{"compound": "free-standing Hf0.5Zr0.5O2 slab (parent phase: monoclinic P21/c, orientation: (111), cation layers: 6)", "system": "Hf and Zr in alternate planes, bare, doped with 2 N for O and 1 O vacancy per 49 Å² cell, dopants in the second cation layer", "method": "r2SCAN on r2SCAN+rVV10 geometries", "remark": "not checked against measurements; includes a lasting rearrangement of the host", "N dopant formation energy with NH3 as the source and H2O as the sink [eV per N]": 2.862, "dopant-induced shift in the vacuum-level step ΔE_vac (dopant side minus far side) [eV]": -0.72}
{"compound": "free-standing ZrO2 slab (parent phase: monoclinic P21/c, orientation: (-111), cation layers: 6)", "system": "bare, doped with 2 N for O and 1 O vacancy per 44 Å² cell, dopants in the second cation layer", "method": "LDA on r2SCAN+rVV10 geometries", "remark": "not checked against measurements; includes a move of the O vacancy to the surface", "N dopant formation energy with NH3 as the source and H2O as the sink [eV per N]": 2.591, "dopant-induced shift in the vacuum-level step ΔE_vac (dopant side minus far side) [eV]": -0.42}